Calculated properties

Within r2SCAN+SOC, the (001) surface of LaIn3Bi2 (space group C2/c) (13.8 Å film) (remark: doubtful: it includes the strain energy of another functional's geometry) is found to have a γ_surf of 0.28 J/m².